First-principles data

- dititanium nitride [P4₂/mnm, tetragonal], vacancy-mediated migration of cadmium, Ti-site species + V_Ti pair, chemical-potential range cut off by elemental precipitation or spontaneous vacancies, stability against other compounds not imposed: RPBE on r2SCAN geometries (remark: the same calculation in r2SCAN missed its lab check; diffusion in real samples may be far faster) activation energy of diffusion with equilibrium vacancies (Ti-rich) 4.72 eV, activation energy of diffusion with equilibrium vacancies (N-rich) 2.95 eV
- orthorhombic Hf0.5Zr0.5O2 between TiN(111) electrodes, Zr atom (bonded to 6 O at 2.08 to 2.40 Å and 1 F at 2.15 Å; bonded to the added F; 2.8 Å into the orthorhombic Hf0.5Zr0.5O2 from the electrode's outer plane that the polarization points towards) at F on O's site (1.1 Å outside the electrode's outer plane that the polarization points towards) in a stack: r2SCAN ΔSCF (remark: atoms' shifts narrowly missed their lab check; one small model of the interface; includes a wider rearrangement of the stack; atoms move off their sites; the stack's own moments are left out; without the defect, a final state screened by an electron from the metal, up to 1 eV under the poorly screened one; a final state screened by an electron from the metal, up to 1 eV under the poorly screened one) core-level Zr 3d binding-energy shift (relative to the same atom without the defect) -0.10 eV
- W diffusion along the Σ7 (21-30)[0001] symmetric tilt grain boundary in hcp Ru: r2SCAN (remark: this method missed its lab check) segregation energy from its most stable site in bulk Ru (negative if bound) -0.34 eV
- bare h-La₂O₃(0001), surface O atom (bonded to O and 3 La; 2.3 Å below the adsorbate-free surface's top heavy atom; one of 2 alike) beside reacted H2O2 (split into 2 × OH (on La)), at a coverage of 0.83/nm²: r2SCAN ΔSCF on r2SCAN+rVV10 geometries (remark: its lab check passed, but had no case like this; other products may be lower; a little less sure, as it converged slowly) core-level O 1s binding energy (from the vacuum level of the adsorbate-free surface, calibrated to one measured line) 536.09 eV
- α-cristobalite SiO2(101) with 4.9 single silanols per nm², etch step (*O)ZrF3 + H2O(g) → *OH + ZrF3(OH)(g) (H2O breaking the last Zr-O back bond; once the site has reacted with 2 HF; Zr in place of the reacting Si atom; the site also has a dative bond to *OH), 1.63 nm² cell: RPBE//r2SCAN+rVV10 (remark: not checked against measurements) adsorption energy before reaction (negative if bound) -0.47 eV, reaction energy (from the separated reactants to the separated products) 0.37 eV, reaction energy (from the separated reactants to the separated products, at the best site found) 0.34 eV, reaction energy (from the separated reactants to the adsorbed products, before desorption) 0.04 eV, desorption energy of the gaseous product 0.33 eV
- substitutional Hf on the Ru site in amorphous Ru₇₂B₂₈, mean of the per-site values: PBEsol on r2SCAN geometries (remark: the same calculation in r2SCAN missed its lab check; a learned potential made the glass; some hops differ from the host atom's; only 1 site gave a value; sites were chosen for an easy hop of the host's atom) activation energy of the vacancy hop relative to Ru's own (barrier difference less binding) -1.55 eV
- wurtzite ZnO [P63mc], B on Zn's site, charge +1: HSE06 (partly with r2SCAN force constants) + T-matrix (remark: not checked against measurements; the defect's scattering is probably a little low; a charged defect's resonance can depend on the cell's size) lowest resonant phonon-scattering frequency (sharp or broad, from the scattering phase shifts) 4.7 THz
- 4H-silicon carbide, Coᵢ, 4H stacking, charge +1, 2 unpaired electrons, free carriers not scattering phonons, mean over directions: HSE06 (partly with r2SCAN force constants) + T-matrix and Boltzmann transport (remark: the same calculation in r2SCAN missed its lab check on dopants that give free carriers; the defect's scattering is probably a little low; leaves out scattering by the defect's spin or reorientation; rough, as it's largely extrapolated to long waves) lattice thermal conductivity at 300 K (1e21 defects/cm³) 81.6 W/(m K)
- Pca2₁ HfO₂ with an uncompensated oxygen-vacancy concentration of 1.56% of the O sublattice, epitaxially constrained to the polar phase's 0% biaxially strained (001) plane, in its own most stable orientation, Hf₃₂O₆₃ cell: PBEsol (remark: not checked against measurements) energy relative to the polar Pca21 film 0.0 meV per formula unit
- bare buckled-dimer Si(100), p(2×2) cell, following sulfur adsorption to 3.4 × 10¹⁴ cm⁻², removal of one surface atom as Si(g), 1.18 nm² surface cell: rev-vdW-DF2//r2SCAN+rVV10 (remark: not checked against measurements; a rebuilt layer, which a real surface needn't reach; an upper bound) removal energy (at the easiest site found, with any ligands taken from the surface) 5.96 eV
- tungsten [Pm3̄n, cubic], vacancy-mediated migration of vanadium, substituting for W, as a complex with a vacant W site: optB86b-vdW on r2SCAN geometries (remark: not checked against measurements) migration barrier (along [100]) 2.59 eV, upper bound on the migration barrier (in all three dimensions) 2.74 eV, top of the highest hop in which the guest moves (above the lowest guest-vacancy pair) 2.28 eV, solute-vacancy binding energy (positive if they attract) -0.08 eV
- initial TS of Si–Si bond oxidation in SiH₂(SiH₃)–SiH₃ (silicon cluster model) by HO₂⁻ in aqueous solution, 1 further explicit water, etchant at 1 mol/L, multistep oxidation; at this point: Si-O forms: ωB97M-V/SMD//B3LYP-D4 Si-Si Wiberg bond order (bond to the leaving group) 0.99, intrinsic atomic orbital charge on the central Si 0.21 e, intrinsic atomic orbital charge on the leaving Si 0.45 e